{"compound": "Hg2PCl2", "space_group": "C2/m", "method": "DFT (r2SCAN)", "electronic dielectric constant": 6.33}
{"compound": "Ag2Si2O5", "space_group": "Pc", "method": "DFT (r2SCAN)", "electronic dielectric constant": 3.16, "lowest optical phonon frequency ω_opt(Γ) [1/cm]": 27, "highest Γ-point phonon frequency including LO–TO splitting [1/cm]": 1255}